Relaxed structures from a DFT study of these cases:
- Mo(CO)6 adsorbed on a full inhibitor layer of diethyl sulfide (bound by Et2S → C2H5S* + C2H5*; 2.6 per nm²) on bare Mo(110)
- the reaction [C2H5S]* + Mo(CO)6 → [C2H5S]Mo(CO)5* + CO at a full inhibitor layer of diethyl sulfide (bound by Et2S → C2H5S* + C2H5*; 2.6 per nm²) on bare Mo(110)
- the reaction Mo(CO)6 → Mo(CO)5* + CO* at a full inhibitor layer of diethyl sulfide (bound by Et2S → C2H5S* + C2H5*; 2.6 per nm²) on bare Mo(110)
- Mo(CO)6 adsorbed on a full inhibitor layer of diethyl sulfide (bound by Et2S → C2H5S* + C2H5*; 2.6 per nm²), less one molecule per cell, on bare Mo(110)

They can include metastable forms and reference structures, such as a clean host or a free molecule. Learned potentials proposed many of the starting structures, and made any amorphous part.

A slab (C22H40Mo89O6S4), relaxed in r2SCAN+rVV10 with the first 44 atoms held:
161
Lattice="12.9631 0 0 -6.1003 11.8623 0 0 0 27.5" pbc="T T F"
Mo 6.482 0 6
Mo 9.15 0.539 6
Mo 11.819 1.078 6
Mo 1.525 1.618 6
Mo 4.194 2.157 6
Mo 6.863 2.696 6
Mo 9.532 3.235 6
Mo -0.762 3.774 6
Mo 1.906 4.314 6
Mo 4.575 4.853 6
Mo 7.244 5.392 6
Mo -3.05 5.931 6
Mo -0.381 6.47 6
Mo 2.288 7.01 6
Mo 4.957 7.549 6
Mo 7.625 8.088 6
Mo -2.669 8.627 6
Mo 0 9.166 6
Mo 2.669 9.706 6
Mo 5.338 10.245 6
Mo -4.957 10.784 6
Mo -2.288 11.323 6
Mo 0 0 8.223
Mo 2.669 0.539 8.223
Mo 5.338 1.078 8.223
Mo 8.007 1.618 8.223
Mo 10.676 2.157 8.223
Mo 0.381 2.696 8.223
Mo 3.05 3.235 8.223
Mo 5.719 3.774 8.223
Mo 8.388 4.314 8.223
Mo -1.906 4.853 8.223
Mo 0.763 5.392 8.223
Mo 3.431 5.931 8.223
Mo 6.1 6.47 8.223
Mo 8.769 7.01 8.223
Mo -1.525 7.549 8.223
Mo 1.144 8.088 8.223
Mo 3.813 8.627 8.223
Mo 6.482 9.166 8.223
Mo -3.813 9.706 8.223
Mo -1.144 10.245 8.223
Mo 1.525 10.784 8.223
Mo 4.194 11.323 8.223
Mo 11.816 1.08 10.388
Mo 6.878 2.686 10.422
Mo 9.525 3.244 10.449
Mo 7.236 5.41 10.446
Mo 2.275 7.011 10.421
Mo -2.644 8.609 10.428
Mo 6.473 0.001 10.466
Mo 9.151 0.544 10.456
Mo 1.533 1.619 10.475
Mo 4.19 2.151 10.483
Mo -0.771 3.768 10.457
Mo 1.903 4.317 10.46
Mo 4.571 4.855 10.453
Mo 9.902 5.939 10.456
Mo -0.362 6.45 10.45
Mo 4.958 7.564 10.477
Mo 7.648 8.092 10.482
Mo 0.006 9.165 10.457
Mo 2.677 9.705 10.471
Mo 5.345 10.242 10.46
Mo -4.938 10.781 10.457
Mo -2.321 11.32 10.451
Mo 0.014 0.075 12.558
Mo 5.378 1.117 12.598
Mo 7.979 1.582 12.648
Mo 10.645 2.084 12.612
Mo 0.295 2.722 12.59
Mo 3.068 3.169 12.645
Mo 5.714 3.789 12.598
Mo 8.438 4.29 12.583
Mo -1.857 4.859 12.601
Mo 3.428 5.897 12.568
Mo 6.157 6.519 12.641
Mo -1.574 7.525 12.585
Mo 1.088 8.11 12.591
Mo 6.43 9.166 12.649
Mo -1.131 10.263 12.593
Mo 4.207 11.303 12.625
Mo 0.764 5.388 12.687
Mo 8.792 7.015 12.696
Mo 3.831 8.638 12.662
Mo -3.756 9.697 12.692
Mo 1.562 10.839 12.661
Mo 2.67 0.621 12.788
S 9.187 2.841 14.413
C -0.237 4.32 14.423
S 4.913 5.257 14.359
S 0.357 9.647 14.415
C 4.795 9.697 14.414
S -4.789 11.081 14.363
C -3.065 7.925 14.471
H 1.344 5.945 14.569
H 8.243 6.391 14.606
C 3.134 1.866 14.699
H 3.2 2.992 14.727
H -0.04 3.252 14.706
H -1.299 4.488 14.721
H -1.995 7.679 14.702
H 3.257 8.082 14.683
H 5.862 9.53 14.712
H 4.61 10.771 14.684
H -3.168 8.966 14.819
H 5.305 1.566 14.924
C 0.662 5.263 15.197
C 8.976 6.996 15.243
H 2.232 1.693 15.295
C 3.921 8.788 15.263
C 4.355 1.346 15.456
H 4.305 0.263 15.59
H 1.385 4.734 15.823
H 0.093 5.983 15.787
H 9.521 6.224 15.788
H 8.311 7.546 15.914
H 4.523 8.129 15.892
H 3.223 9.359 15.874
H 10.037 0.531 16.016
H 7.879 1.821 16.164
C 8.852 2.315 16.176
H 6.443 3.632 16.225
C 4.899 5.118 16.215
C 0.435 10.122 16.216
C -4.731 11.078 16.223
H 0.364 11.211 16.227
H 0.237 1.044 16.377
H 4.474 1.81 16.447
H 4.069 4.442 16.439
H 7.036 5.269 16.488
H -4.779 10.029 16.523
H 6.127 11.447 16.519
H -3.755 11.483 16.497
H 10.918 1.923 16.644
H 4.661 6.109 16.604
H -1.657 9.749 16.602
H 1.418 9.827 16.582
C 9.955 1.408 16.663
C 6.219 4.58 16.715
C 0.224 0.03 16.782
H 8.785 3.237 16.755
H -0.608 8.368 16.931
C -0.68 9.458 16.995
O -1.894 4.776 17.396
O 2.095 7.239 17.453
H 9.76 1.074 17.686
H 6.191 4.418 17.796
H 0.295 0.091 17.872
O 2.162 2.707 17.921
H -0.637 9.742 18.05
C -0.977 4.909 18.068
C 1.558 6.471 18.109
C 1.604 3.57 18.424
Mo 0.62 5.12 19.345
C -0.344 6.689 20.255
C -0.299 3.787 20.607
C 2.177 5.284 20.674
O -0.881 7.573 20.74
O -0.811 3.043 21.307
O 3.044 5.366 21.414

A slab (C22H40Mo89O6S4), relaxed in r2SCAN+rVV10 with the first 44 atoms held:
161
Lattice="12.9631 0 0 -6.1003 11.8623 0 0 0 27.5" pbc="T T F"
Mo 6.482 0 6
Mo 9.15 0.539 6
Mo 11.819 1.078 6
Mo 1.525 1.618 6
Mo 4.194 2.157 6
Mo 6.863 2.696 6
Mo 9.532 3.235 6
Mo -0.762 3.774 6
Mo 1.906 4.314 6
Mo 4.575 4.853 6
Mo 7.244 5.392 6
Mo -3.05 5.931 6
Mo -0.381 6.47 6
Mo 2.288 7.01 6
Mo 4.957 7.549 6
Mo 7.625 8.088 6
Mo -2.669 8.627 6
Mo 0 9.166 6
Mo 2.669 9.706 6
Mo 5.338 10.245 6
Mo -4.957 10.784 6
Mo -2.288 11.323 6
Mo 0 0 8.223
Mo 2.669 0.539 8.223
Mo 5.338 1.078 8.223
Mo 8.007 1.618 8.223
Mo 10.676 2.157 8.223
Mo 0.381 2.696 8.223
Mo 3.05 3.235 8.223
Mo 5.719 3.774 8.223
Mo 8.388 4.314 8.223
Mo -1.906 4.853 8.223
Mo 0.763 5.392 8.223
Mo 3.431 5.931 8.223
Mo 6.1 6.47 8.223
Mo 8.769 7.01 8.223
Mo -1.525 7.549 8.223
Mo 1.144 8.088 8.223
Mo 3.813 8.627 8.223
Mo 6.482 9.166 8.223
Mo -3.813 9.706 8.223
Mo -1.144 10.245 8.223
Mo 1.525 10.784 8.223
Mo 4.194 11.323 8.223
Mo 11.811 1.084 10.393
Mo 6.874 2.687 10.425
Mo 7.239 5.409 10.44
Mo 2.284 7.003 10.437
Mo -2.645 8.611 10.429
Mo -2.322 11.319 10.45
Mo 9.149 0.542 10.456
Mo 1.528 1.615 10.472
Mo 4.189 2.147 10.475
Mo 9.527 3.246 10.454
Mo -0.77 3.77 10.456
Mo 1.902 4.318 10.459
Mo 4.569 4.854 10.462
Mo 9.903 5.943 10.452
Mo -0.359 6.452 10.453
Mo 4.957 7.568 10.473
Mo 7.65 8.098 10.476
Mo 0.007 9.161 10.457
Mo 2.675 9.703 10.472
Mo 5.343 10.243 10.462
Mo -4.941 10.784 10.459
Mo 0.37 11.861 10.462
Mo 0.011 0.074 12.565
Mo 5.372 1.12 12.594
Mo 7.976 1.58 12.635
Mo 10.642 2.082 12.62
Mo 0.293 2.721 12.589
Mo 3.061 3.168 12.627
Mo 5.713 3.785 12.597
Mo 8.449 4.288 12.588
Mo -1.853 4.859 12.595
Mo 3.44 5.89 12.593
Mo 6.16 6.521 12.612
Mo -1.573 7.529 12.588
Mo 1.085 8.11 12.596
Mo -1.135 10.261 12.589
Mo 4.205 11.3 12.625
Mo 0.769 5.39 12.695
Mo 8.789 7.009 12.691
Mo 3.828 8.643 12.664
Mo 6.43 9.162 12.65
Mo -3.766 9.7 12.696
Mo 1.555 10.841 12.66
Mo 2.667 0.62 12.783
S 9.136 2.828 14.429
C -0.247 4.317 14.415
S 5.048 5.289 14.385
S 0.343 9.65 14.414
C 4.775 9.694 14.431
S -4.795 11.096 14.376
C -3.076 7.918 14.469
H 1.311 5.949 14.606
H 8.232 6.384 14.606
H 3.24 8.067 14.648
C 3.148 1.883 14.676
H 3.225 3.011 14.698
H -0.056 3.247 14.695
H -1.317 4.48 14.696
H -2.008 7.671 14.701
H 5.837 9.509 14.731
H 4.602 10.768 14.706
H -3.18 8.959 14.817
H 5.321 1.553 14.875
C 0.637 5.252 15.221
C 8.962 6.992 15.242
H 2.249 1.721 15.279
C 3.872 8.786 15.253
C 4.373 1.36 15.424
H 4.308 0.283 15.589
H 8.97 0.199 15.817
H 1.358 4.716 15.843
H 0.054 5.954 15.821
H 9.505 6.221 15.793
H 3.14 9.358 15.823
H 8.298 7.546 15.909
H 4.442 8.132 15.916
H 7.437 2.177 15.993
C 8.518 2.281 16.107
C 5.528 5.456 16.181
C 0.369 10.107 16.221
C -4.764 11.163 16.242
H 0.399 11.199 16.24
H 0.03 1.017 16.309
H 6.361 4.763 16.317
H 5.892 6.477 16.312
H 4.522 1.849 16.4
C 9.187 0.995 16.536
H -1.767 9.931 16.487
H 6.063 11.339 16.507
H -3.836 11.671 16.513
H 10.271 1.119 16.582
H 1.297 9.717 16.639
H -4.714 10.126 16.58
C 0.11 0.023 16.757
H 8.733 3.108 16.785
H 3.991 4.123 16.891
H 3.521 5.826 16.867
H -0.87 8.458 16.867
C -0.845 9.549 16.932
C 4.346 5.14 17.071
O -2.044 4.401 17.196
H 8.831 0.686 17.523
H 0.162 0.133 17.844
O 2.121 2.504 17.844
C -1.207 4.455 17.973
O 1.503 7.159 18.03
H -0.832 9.827 17.989
H 4.614 5.228 18.128
C 1.454 3.265 18.375
C 1.066 6.219 18.512
Mo 0.247 4.563 19.417
C -0.596 2.933 20.338
C -0.969 5.805 20.51
O 11.895 2.018 20.834
C 1.685 4.671 20.882
O -1.649 6.492 21.119
O 2.486 4.733 21.694

A slab (C22H40Mo89O6S4), relaxed in r2SCAN+rVV10 with the first 44 atoms held:
161
Lattice="12.9631 0 0 -6.1003 11.8623 0 0 0 27.5" pbc="T T F"
Mo 6.482 0 6
Mo 9.15 0.539 6
Mo 11.819 1.078 6
Mo 1.525 1.618 6
Mo 4.194 2.157 6
Mo 6.863 2.696 6
Mo 9.532 3.235 6
Mo -0.762 3.774 6
Mo 1.906 4.314 6
Mo 4.575 4.853 6
Mo 7.244 5.392 6
Mo -3.05 5.931 6
Mo -0.381 6.47 6
Mo 2.288 7.01 6
Mo 4.957 7.549 6
Mo 7.625 8.088 6
Mo -2.669 8.627 6
Mo 0 9.166 6
Mo 2.669 9.706 6
Mo 5.338 10.245 6
Mo -4.957 10.784 6
Mo -2.288 11.323 6
Mo 0 0 8.223
Mo 2.669 0.539 8.223
Mo 5.338 1.078 8.223
Mo 8.007 1.618 8.223
Mo 10.676 2.157 8.223
Mo 0.381 2.696 8.223
Mo 3.05 3.235 8.223
Mo 5.719 3.774 8.223
Mo 8.388 4.314 8.223
Mo -1.906 4.853 8.223
Mo 0.763 5.392 8.223
Mo 3.431 5.931 8.223
Mo 6.1 6.47 8.223
Mo 8.769 7.01 8.223
Mo -1.525 7.549 8.223
Mo 1.144 8.088 8.223
Mo 3.813 8.627 8.223
Mo 6.482 9.166 8.223
Mo -3.813 9.706 8.223
Mo -1.144 10.245 8.223
Mo 1.525 10.784 8.223
Mo 4.194 11.323 8.223
Mo 9.176 0.538 10.393
Mo 11.799 1.112 10.4
Mo 1.524 1.579 10.433
Mo 9.518 3.267 10.417
Mo 1.957 4.26 10.413
Mo 7.615 8.093 10.438
Mo -2.674 8.636 10.407
Mo -4.969 10.771 10.397
Mo -2.291 11.351 10.436
Mo 0.399 11.86 10.443
Mo 4.225 2.142 10.505
Mo 6.876 2.688 10.451
Mo -0.768 3.793 10.459
Mo 4.599 4.871 10.452
Mo 7.222 5.394 10.468
Mo -3.053 5.969 10.498
Mo -0.365 6.472 10.475
Mo 2.265 6.97 10.472
Mo 4.92 7.558 10.495
Mo -0.003 9.146 10.51
Mo 2.656 9.692 10.483
Mo 5.331 10.24 10.475
Mo 3.071 3.188 12.515
Mo -3.847 9.741 12.469
Mo 12.934 0.01 12.599
Mo 7.978 1.587 12.561
Mo 10.586 2.177 12.632
Mo 8.493 4.363 12.647
Mo 1.026 5.2 12.566
Mo 6.172 6.577 12.555
Mo -1.144 10.287 12.61
Mo 1.607 10.895 12.579
Mo 2.652 0.491 12.671
Mo 0.34 2.575 12.722
Mo -1.81 4.858 12.679
Mo 8.732 7.039 12.738
Mo -1.836 7.708 12.713
Mo 1.015 8.106 12.744
Mo 3.743 8.639 12.655
Mo 6.433 9.213 12.725
Mo 4.205 11.359 12.661
Mo 5.184 1.036 12.808
Mo 5.752 3.767 12.777
Mo 3.474 5.904 12.808
C -0.425 6.293 13.424
C 11.647 0.938 14.011
O -0.301 7.299 14.253
S 6.639 2.157 14.395
C 9.834 3.738 14.365
S 5.278 5.453 14.426
C 4.627 9.715 14.402
S 0.397 9.906 14.434
S -5.066 10.637 14.361
H 7.948 6.452 14.521
H 3.153 8.035 14.522
C 0.855 2.658 14.613
H 1.192 4.875 14.561
C 2.26 5.207 14.632
H 2.639 1.02 14.701
C 3.755 1.057 14.697
O 8.704 4.203 14.739
C -3.161 7.751 14.731
H 5.677 9.546 14.726
H 4.417 10.767 14.711
H 2.751 4.271 14.936
H 3.91 2.087 15.038
H -3.156 8.805 15.003
Mo -1.407 3.133 15.193
H -2.289 7.281 15.178
C 3.743 8.775 15.168
O 11.626 0.979 15.291
C 8.554 7.076 15.26
H -2.235 10.935 15.536
H 7.826 7.79 15.646
H 9.133 1.32 15.729
H 1.664 7.029 15.653
H 2.957 9.29 15.718
H 7.957 0.018 15.847
C 4.196 0.083 15.781
O 0.957 2.571 15.803
H 4.316 8.122 15.826
H 5.281 0.043 15.86
C -1.11 4.938 15.9
C 2.223 6.12 15.858
H 8.793 6.316 16.007
C 7.133 1.984 16.175
H 6.83 5.051 16.161
C 5.779 5.339 16.208
H 3.221 6.407 16.184
H 0.337 8.244 16.158
H -1.036 9.326 16.238
C 0.051 9.29 16.183
C -5.069 10.926 16.211
H 1.092 0.148 16.314
C 8.254 0.976 16.273
H 7.453 2.977 16.486
H 4.87 3.399 16.477
O -1.004 5.907 16.535
H -4.136 10.471 16.544
H 5.713 6.354 16.607
H 6.241 1.693 16.73
H 1.727 5.618 16.696
H 5.786 10.88 16.674
H 3.789 0.354 16.765
C 10.471 3.181 16.826
H 6.583 9.291 16.789
C 4.949 4.35 17.002
C 6.702 10.365 16.954
H 3.942 4.713 17.19
H 8.529 0.836 17.322
C 0.693 10.019 17.339
H 1.782 10.018 17.286
H 0.357 11.05 17.429
O 9.772 3.354 17.736
H 5.432 4.163 17.965
H 6.865 10.516 18.025
H 0.41 9.494 18.256

A slab (C22H40Mo89O6S4), relaxed in r2SCAN+rVV10 with the first 44 atoms held:
161
Lattice="12.9631 0 0 -6.1003 11.8623 0 0 0 27.5" pbc="T T F"
Mo 6.482 0 6
Mo 9.15 0.539 6
Mo 11.819 1.078 6
Mo 1.525 1.618 6
Mo 4.194 2.157 6
Mo 6.863 2.696 6
Mo 9.532 3.235 6
Mo -0.762 3.774 6
Mo 1.906 4.314 6
Mo 4.575 4.853 6
Mo 7.244 5.392 6
Mo -3.05 5.931 6
Mo -0.381 6.47 6
Mo 2.288 7.01 6
Mo 4.957 7.549 6
Mo 7.625 8.088 6
Mo -2.669 8.627 6
Mo 0 9.166 6
Mo 2.669 9.706 6
Mo 5.338 10.245 6
Mo -4.957 10.784 6
Mo -2.288 11.323 6
Mo 0 0 8.223
Mo 2.669 0.539 8.223
Mo 5.338 1.078 8.223
Mo 8.007 1.618 8.223
Mo 10.676 2.157 8.223
Mo 0.381 2.696 8.223
Mo 3.05 3.235 8.223
Mo 5.719 3.774 8.223
Mo 8.388 4.314 8.223
Mo -1.906 4.853 8.223
Mo 0.763 5.392 8.223
Mo 3.431 5.931 8.223
Mo 6.1 6.47 8.223
Mo 8.769 7.01 8.223
Mo -1.525 7.549 8.223
Mo 1.144 8.088 8.223
Mo 3.813 8.627 8.223
Mo 6.482 9.166 8.223
Mo -3.813 9.706 8.223
Mo -1.144 10.245 8.223
Mo 1.525 10.784 8.223
Mo 4.194 11.323 8.223
Mo 11.823 1.084 10.449
Mo 6.86 2.667 10.432
Mo 9.516 3.25 10.436
Mo 1.902 4.323 10.439
Mo 7.256 5.415 10.444
Mo -0.352 6.486 10.441
Mo 2.315 6.997 10.401
Mo 7.63 8.075 10.44
Mo 0.002 9.169 10.437
Mo -2.301 11.36 10.449
Mo 0.378 11.848 10.443
Mo 9.16 0.535 10.488
Mo 1.504 1.61 10.532
Mo 4.179 2.145 10.467
Mo -0.772 3.776 10.47
Mo 4.585 4.847 10.452
Mo -3.042 5.964 10.47
Mo 4.953 7.557 10.463
Mo -2.661 8.625 10.468
Mo 2.662 9.696 10.461
Mo 5.339 10.25 10.48
Mo -4.942 10.77 10.453
Mo 5.736 3.823 12.542
Mo -3.84 9.7 12.533
Mo 7.919 1.557 12.592
Mo 10.566 2.238 12.646
Mo 3.047 3.216 12.624
Mo 8.455 4.299 12.555
Mo -1.794 4.874 12.562
Mo 0.798 5.466 12.621
Mo 3.426 5.878 12.59
Mo 6.15 6.492 12.592
Mo 1.106 8.087 12.553
Mo 6.448 9.086 12.629
Mo -1.164 10.269 12.575
Mo 4.174 11.229 12.647
Mo 5.284 1.106 12.722
Mo 0.38 2.773 12.747
Mo -1.563 7.587 12.66
Mo 3.819 8.641 12.667
Mo 1.537 10.821 12.669
Mo -6.003 11.782 12.669
Mo 2.657 0.531 12.771
Mo 8.876 6.981 12.764
C -0.724 1.574 13.863
O 11.385 0.618 14.149
C 3.864 1.837 14.413
S 5.077 5.262 14.432
S 0.251 9.435 14.37
H 6.1 1.333 14.546
S 8.953 2.717 14.452
C -0.167 4.661 14.478
H 8.235 6.162 14.473
C 4.8 9.545 14.482
H 3.529 2.894 14.614
H 3.235 7.937 14.597
H -1.275 4.619 14.667
C -2.71 7.219 14.694
H -4.133 9.347 14.678
H 5.881 9.323 14.707
H 0.123 3.629 14.774
H 3.089 1.229 14.901
H -1.765 6.703 14.896
H 4.653 10.561 14.865
S -4.813 11.639 14.895
C 5.163 1.606 15.165
C 9.113 6.375 15.204
H -2.665 8.185 15.19
C 3.896 8.593 15.245
H 0.136 6.61 15.431
H 9.413 5.367 15.488
C 0.46 5.577 15.544
H 1.551 5.575 15.464
C -4.104 10.063 15.522
H 5.505 2.511 15.672
H -3.059 10.275 15.764
H 5.063 0.784 15.873
H 7.915 1.068 15.851
H 6.215 6.77 15.932
H 4.445 7.874 15.853
H 3.19 9.143 15.866
H 6.869 5.13 15.996
C 5.951 5.716 16.031
H 8.577 6.844 16.028
C 8.66 1.829 16.074
C 0.362 9.238 16.226
H 9.607 1.332 16.288
H 1.029 8.387 16.372
H 7.152 9.024 16.368
H -0.642 8.951 16.547
H 1.837 10.782 16.544
H 0.203 5.242 16.556
C -0.77 2.42 16.748
O -1.622 3.193 16.729
C -4.822 9.378 16.668
C 2.01 2.753 16.848
O 2.658 3.7 16.776
H 0.171 11.309 16.812
C 0.863 10.476 16.931
H 7.255 3.208 16.962
H -4.229 8.521 16.993
Mo 0.783 1.18 17.181
C 8.221 2.755 17.186
C 5.147 5.438 17.279
H 4.178 5.938 17.256
H 8.947 3.549 17.358
H 4.96 4.373 17.407
H -4.942 10.027 17.531
C 6.185 11.64 17.528
O 5.287 10.948 17.706
C 2.425 0.198 17.895
H 0.966 10.278 18.001
H 8.114 2.188 18.115
H 5.697 5.796 18.154
O -2.719 11.603 18.34
C 0.547 1.865 19
O 0.418 2.261 20.076

A slab (C21H40Mo89O5S4), relaxed in r2SCAN+rVV10 with the first 44 atoms held:
159
Lattice="12.9631 0 0 -6.1003 11.8623 0 0 0 27.5" pbc="T T F"
Mo 6.482 0 6
Mo 9.15 0.539 6
Mo 11.819 1.078 6
Mo 1.525 1.618 6
Mo 4.194 2.157 6
Mo 6.863 2.696 6
Mo 9.532 3.235 6
Mo -0.762 3.774 6
Mo 1.906 4.314 6
Mo 4.575 4.853 6
Mo 7.244 5.392 6
Mo -3.05 5.931 6
Mo -0.381 6.47 6
Mo 2.288 7.01 6
Mo 4.957 7.549 6
Mo 7.625 8.088 6
Mo -2.669 8.627 6
Mo 0 9.166 6
Mo 2.669 9.706 6
Mo 5.338 10.245 6
Mo -4.957 10.784 6
Mo -2.288 11.323 6
Mo 0 0 8.223
Mo 2.669 0.539 8.223
Mo 5.338 1.078 8.223
Mo 8.007 1.618 8.223
Mo 10.676 2.157 8.223
Mo 0.381 2.696 8.223
Mo 3.05 3.235 8.223
Mo 5.719 3.774 8.223
Mo 8.388 4.314 8.223
Mo -1.906 4.853 8.223
Mo 0.763 5.392 8.223
Mo 3.431 5.931 8.223
Mo 6.1 6.47 8.223
Mo 8.769 7.01 8.223
Mo -1.525 7.549 8.223
Mo 1.144 8.088 8.223
Mo 3.813 8.627 8.223
Mo 6.482 9.166 8.223
Mo -3.813 9.706 8.223
Mo -1.144 10.245 8.223
Mo 1.525 10.784 8.223
Mo 4.194 11.323 8.223
Mo 11.822 1.068 10.413
Mo -0.766 3.765 10.449
Mo 1.903 4.322 10.445
Mo 2.297 6.989 10.404
Mo 7.633 8.078 10.445
Mo -0.002 9.165 10.44
Mo 9.14 0.54 10.46
Mo 1.518 1.608 10.483
Mo 4.187 2.151 10.473
Mo 6.861 2.678 10.453
Mo 9.534 3.24 10.453
Mo 4.583 4.853 10.46
Mo 7.257 5.415 10.451
Mo -3.051 5.953 10.47
Mo -0.367 6.469 10.459
Mo 4.953 7.557 10.467
Mo -2.666 8.625 10.476
Mo 2.667 9.707 10.467
Mo 5.343 10.251 10.457
Mo -4.951 10.781 10.474
Mo -2.299 11.361 10.452
Mo 0.377 11.851 10.46
Mo 1.128 8.101 12.549
Mo 7.98 1.562 12.6
Mo 10.657 2.074 12.624
Mo 0.321 2.707 12.597
Mo 3.062 3.207 12.6
Mo 5.741 3.838 12.572
Mo 8.469 4.276 12.602
Mo -1.824 4.821 12.561
Mo 3.448 5.916 12.599
Mo 6.149 6.509 12.599
Mo 3.796 8.646 12.629
Mo 6.438 9.154 12.605
Mo -3.828 9.715 12.55
Mo -1.165 10.276 12.598
Mo 4.217 11.284 12.614
Mo 0.031 0.039 12.667
Mo 2.618 0.536 12.732
Mo 5.277 1.112 12.728
Mo 0.793 5.404 12.669
Mo -1.554 7.565 12.665
Mo 1.504 10.824 12.667
Mo 8.861 6.971 12.762
C 3.789 1.787 14.41
S 9.161 2.71 14.442
C -0.219 4.33 14.356
S 5 5.328 14.446
S 0.215 9.37 14.369
C 4.747 9.748 14.384
H 6.064 1.483 14.53
H 8.247 6.13 14.505
H 3.411 2.833 14.61
H -1.295 4.46 14.637
H 1.259 6.019 14.599
H 5.831 9.519 14.605
H 4.709 10.853 14.622
H -0.004 3.265 14.65
C -2.832 7.384 14.683
H -4.417 9.622 14.719
H 3.035 1.146 14.896
H -1.819 6.979 14.87
S 0.924 0.009 14.991
H 3.48 8.084 15.1
H -2.881 8.368 15.144
C 5.1 1.617 15.157
C 0.638 5.265 15.194
C 9.098 6.436 15.233
C 3.893 9.047 15.449
H 9.5 5.469 15.534
C -4.46 10.279 15.605
H 5.356 2.518 15.717
H 5.91 7.139 15.726
H 3.046 9.685 15.704
H 5.081 0.752 15.818
H 7.983 1.129 15.83
H 1.387 4.733 15.778
H 0.036 5.902 15.846
H -3.441 10.508 15.926
C 5.669 6.115 16.011
C 8.653 1.955 16.078
H 8.523 6.872 16.051
H 6.6 5.586 16.216
C 0.212 9.066 16.209
H 6.782 9.152 16.296
H -0.553 8.302 16.362
H 1.189 8.634 16.429
H 4.457 8.836 16.364
H 9.572 1.542 16.496
H 7.166 3.461 16.476
C 7.744 9.508 16.667
H -1.064 10.707 16.772
H 0.667 11.092 16.803
C -0.839 2.757 16.945
H 3.716 6.41 16.895
C 8.012 2.985 16.978
O -1.615 3.607 16.986
H 8.34 8.641 16.961
C -0.073 10.315 17.008
C 2.094 2.618 17.091
O 2.99 3.339 17.09
C 4.706 6.043 17.174
Mo 0.555 1.323 17.334
H 8.725 3.761 17.258
H 4.596 5.025 17.537
C 11.95 0.027 17.609
H 7.563 10.09 17.566
O 4.938 11.213 17.769
H 7.642 2.514 17.893
H 5.076 6.663 17.996
H -0.05 10.094 18.078
C 1.988 0.145 18.181
O -3.283 11.459 18.756
C 0.329 2.008 19.157
O 0.202 2.404 20.233
